* single oxygen vacancy near the interface between (100)-oriented orthorhombic HfO₂ and the amorphous SiO₂ beneath it, 1.9 Å into the amorphous SiO2 from interface 1, total charge 0, reaction: Si-Si + H2O → Si-OH + H-Si: HISS (remark: one path at one site in one model; the bonds that change differ from those named; not checked against measurements) energy change from the isolated neutral site and gaseous H₂O to the initial state -0.62 eV, E_TS − E(site⁰) − E(H₂O, gas) 1.75 eV, E_FS − E(site⁰) − E(H₂O, gas) -0.21 eV
* regular Al–O bond near the a-Al₂O₃/SnO(001) interface, 0.4 Å into the amorphous Al2O3 from interface 1, total charge 0, reaction: Al-O + H2O → Al-OH + H-O: RPBE (remark: one path at one site in one model; may include a change elsewhere in the stack; not checked against measurements) energy change from the isolated neutral site and gaseous H₂O to the initial state 1.73 eV, E_TS − E(site⁰) − E(H₂O, gas) 2.06 eV, E_FS − E(site⁰) − E(H₂O, gas) 1.71 eV